Simulation summary

The reaction [C4H9S]* + MoO2Cl2 → Cl* + [C4H9S]MoO2Cl* at a full inhibitor layer of butanethiol (bound by BuSH + OH* → C4H9S* + H2O; 3.0 per nm²) on hydroxylated monoclinic ZrO<sub>2</sub>(-111) facet bearing 4.5 bridging OH groups per square nanometer (cell footprint 1.33 nm²) was studied in HSE06-D3(BJ)//r²SCAN+rVV10 (remark: not checked against measurements), where its overall reaction energy, separated reactants to separated products equals 0.17 eV.
The reaction MoOCl4 → MoCl4* + O* on pristine Ru(0001) (cell footprint 1.01 nm²) was studied in r²SCAN+rVV10 (remark: not checked against measurements), where its reaction energy from the separated reactants to the adsorbed products, with the surface annealed equals -5.52 eV.
The reaction MoCl5 → MoCl4* + Cl* at a full inhibitor layer of bis(dimethylamino)dimethylsilane (bound by SiMe2(NMe2)2 + H* → SiC4H12N* + C2H7N; 2.0 per nm²) on amorphous MoO<sub>3</sub> surface bearing 4.1 OH groups per square nanometer, a model of the native oxide on Mo metal (cell footprint 1.46 nm²) was studied in HSE06-D3(BJ)//r²SCAN+rVV10 (remark: not checked against measurements; a product has no bond to the surface, and might desorb; a surface atom is drawn up, over an unknown barrier; its electronic state is in doubt; one patch of a glass that a learned potential made), where its reaction energy before product desorption, relative to the separated reactants equals -1.27 eV.
Within optB88-vdW//r²SCAN+rVV10, the reaction O-H* + Hf(NMe2)4 → O-Hf(NMe2)3* + HNMe2 (Hf(NMe2)4 = tetrakis(dimethylamido)hafnium) at a full inhibitor layer of butylphosphonic acid (bound by BuPO3H2 + OH* → PC4H10O3* + H2O; 1.4 per nm²), less one molecule per cell, on a-WO<sub>3</sub> surface (4.1 OH nm⁻²) representing the native oxide of tungsten (cell footprint 1.46 nm²) (remark: not checked against measurements; may be too low, as electrons probably enter the slab's coarsely sampled conduction band; one patch of a glass that a learned potential made) is found to have a reaction energy before product desorption, relative to the separated reactants of -2.63 eV and an overall reaction energy, separated reactants to separated products of -1.94 eV.